DFT results

Calculations on the reaction Ru(CH2CHCHCH2)(PhEt)* → Ru(PhEt)* + CH2CHCHCH2* on Ru(10-11) (PhEt: ethylbenzene) with RPBE//rev-vdW-DF2 (remark: an adsorbate's ring lies on the surface, and has nearly left its metal) yield an activation barrier relative to the adsorbed reactant of 0.12 eV.

With LAK on r2SCAN geometries, we obtain for an O atom (bonded to 3 In; 2.88 Å from the defect) at an O vacancy holding one H (charge -1; as H on metal; the missing O was bonded to 2 In and 1 Ga; nearest metals Ga at 1.8 Å, In at 2.0 Å, In at 2.4 Å, In at 3.4 Å and In at 3.5 Å) in amorphous In-Ga oxide (In:Ga = 2:1) (remark: such values missed their lab check; a learned potential made the glass; it may ionize in a larger cell; metals trap two of the electrons, and in HSE06 such forms are almost never as stable as charge +1; includes a lasting rearrangement of the glass) a ¹⁷O C_Q of 4.46 MHz.

Calculations on Ni_{Al} in α-aluminum(III) oxide (net spin 1 μB at charge 0 and 2 μB at charge -1) with r2SCAN (remark: such values missed their lab check) yield an emission FWHM at 0 K for electron capture in charge state 0 of 0.75 eV.

With r2SCAN+rVV10, we obtain for a single quintuple layer of Al2S2Se in the α-In2Se3 type with S-Al-Se-Al-S atomic sheets from the bottom (in a form with sixfold metals and the middle anion centred (AbCaB), on the polar form's lattice) (remark: not checked against measurements) a ΔE relative to the polar phase of 109.91 meV per 5-atom cell.

With r2SCAN+rVV10 + transition-state theory with a kT/h prefactor, we obtain for a regular Si-O bond near the interface of amorphous Al2O3 on amorphous SiO2 (0.4 Å into the amorphous Al2O3 from interface 1, total charge 0, reaction: Si-O + H2 → Si-H + H-O) (remark: one path at one site in one model; more than one step, with one saddle converged; not checked against measurements) a lg(kf/s⁻¹), ZPE-corrected, at 125 °C of -26.4, a lg(kf/s⁻¹), ZPE-corrected, at 400 °C of -10.1, a zero-point-corrected log10 of the reverse reaction rate in s⁻¹ at 125 °C of -13.3 and a zero-point-corrected log10 of the reverse reaction rate in s⁻¹ at 400 °C of -2.4.

With r2SCAN, we obtain for antipolar o-Hf0.5Zr0.5O2 (Pbca) with 12.5% Sc cation substitution compensated by 3.12% vacancies on the O sublattice (clamped to the polar phase's (001) plane at +2% biaxial strain, in its own lowest orientation, one quasi-random Hf14Zr14Sc4O62 cell) (remark: not checked against measurements) a ΔE vs. polar Pca21 film of -13.3 meV per formula unit.

With r2SCAN+rVV10, we obtain for antipolar o-Hf0.5Zr0.5O2 (Pbca) with 12.5% Ga cation substitution compensated by 3.12% vacancies on the O sublattice (clamped to the polar phase's (111) plane at +2% biaxial strain, in its own lowest orientation, one quasi-random Hf14Zr14Ga4O62 cell) a mean atomic charge of Ga from Bader analysis of 2.00 e, a mean atomic charge of Hf from Bader analysis of 2.72 e, a mean atomic charge of Zr from Bader analysis of 2.69 e and a mean atomic charge of O from Bader analysis of -1.35 e.

Calculations on the reaction Ir(Me-amd)(CO)2* + O* → Ir(CH3NC(CH3)NCH2)(CO)2* + OH* on Ir(111) precovered with 7.4 O per nm² (1.61 nm² cell, Me-amd: N,N'-dimethylacetamidinate) with harmonic transition-state theory on rev-vdW-DF2 (remark: this method missed its lab check on clean surfaces' barriers; may be too fast, as any rise to the separated fragments isn't counted) yield a log10 of the forward rate constant in s⁻¹ at 200 °C, per site at unit coverages of 6.2, a log10 of the forward rate constant in s⁻¹ at 300 °C, per site at unit coverages of 7.7 and a log10 of the forward rate constant in s⁻¹ at 400 °C, per site at unit coverages of 8.8.

With DD-PBE0 on r2SCAN geometries, we obtain for an Au atom inserted into amorphous SiO2 (Fermi level at mid-gap) (remark: not checked against measurements; a learned potential made the glass) an energetically favoured charge state of 1 e.

Calculations on an O atom (bonded to 4 In; 2.74 Å from the defect) at interstitial H (charge -1; as H on metal; nearest metals Zn at 1.7 Å, In at 2.2 Å, In at 2.4 Å, Zn at 3.1 Å and In at 3.1 Å) in amorphous indium zinc oxide with an atomic In:Zn ratio of 5:1 with r2SCAN (remark: not checked against measurements; a learned potential made the glass; usually not the lowest form at this charge; includes a lasting rearrangement of the glass; without the cell's charged background, about 0.2 eV higher per unit of positive charge; with the core hole its sign may differ) yield an initial-state oxygen 1s core-electron binding energy minus its mean value in the film without defects of -0.20 eV and an initial-state O 1s core-level shift (CLS) from the same atom's binding energy in the pristine structure of -0.16 eV.

Calculations on SiHMe3 adsorbed on bare Pd(111) (coverage 0.95 per nm², intact) with r2SCAN+rVV10 (remark: at best metastable, as a reacted form is lower in r2SCAN+rVV10) yield a shortest bond from adsorbate H to surface Pd of 2.14 Å and a maximum adsorption-induced C–H bond length change of 0.018 Å.

Calculations on the (Sn_{Ge}–V_{Si}) defect complex in zinc-blende Si0.5Ge0.5 (an ordered alloy, charge 0, spin 1, about C3v symmetry, nucleus: Ge with 4 Si at 2.39 to 2.41 Å, 4.01 Å from the atom with the most spin, mean of 6 alike) with r2SCAN on HSE06 geometries (remark: the ground state is unsure; probably depends on the cell's size; the isotropic part lacks core polarization) yield an isotropic ⁷³Ge hyperfine constant of -2.61 MHz and an anisotropic ⁷³Ge hyperfine coupling constant b (A∥ = a + 2b) of -0.90 MHz.

Calculations on Si–Si bond scission by NH2O⁻ in water for the silicon model cluster SiF3–SiH3 (3 further explicit waters, etchant at 1 mol/L, associative path) with ωB97M-V/SMD//B3LYP-D4 (remark: this method missed its lab check) yield an electronic energy of the pre-reaction complex with respect to the separated reactants of -21.0 kJ/mol, an electronic energy change from the separated reactants to the first intermediate (adduct) of -99.1 kJ/mol, a ΔE_TS2 vs. isolated reactants, Si-O formation + H transfer of -78.4 kJ/mol, an electronic energy of the second reaction intermediate (adduct) measured from the reactants at infinite separation of -142.6 kJ/mol, an electronic energy of TS3 (Si-N bond cleavage) relative to the separated reactants of -109.0 kJ/mol and an electronic energy of INT3 (adduct) relative to the separated reactants of -149.1 kJ/mol.

Calculations on a short-circuited IrO2(100)/Hf0.5Zr0.5O2(001)/IrO2(100) capacitor with a polar Pca2_1 film and O-terminated electrodes (8 cation planes thick, ordered alloy, rutile IrO2 strained to fit the film, abrupt single-domain model, polarization counted from cubic fluorite, with 1/2 O removed and 1/2 F added for each outermost cation at its top interface, polarized away from the top interface) with TASK on r2SCAN+rVV10 geometries (remark: not checked against measurements; the reference film became distorted at an interface) yield a ΔΦBn (top interface, vs. stoichiometric interface) of -0.80 eV.

With r2SCAN, we obtain for interstitial H in amorphous In2O3 (in cells of 150 atoms) (150-atom sample no. 5) (remark: a learned potential made the glass; not checked against measurements; the RPA puts such levels lower in energy; the trap may ionise in a larger cell) a trap depth below EC of the (+1/-1) level, with the energetically preferred site taken for each charge of -1.58 eV.

With PBEsol on HSE06 geometries, we obtain for Mg on Zr's site next to Y on Zr's site in monoclinic ZrO2 (P21/c) (charge 0, spin 1/2, about C1 symmetry, nucleus: Zr with 7 O at 2.11 to 2.28 Å, 3.12 Å from the atom with the most spin) (remark: the isotropic part is numerically unsure by about 3 MHz; the isotropic part lacks core polarization) an isotropic component of the ⁹¹Zr hyperfine tensor of 3.75 MHz.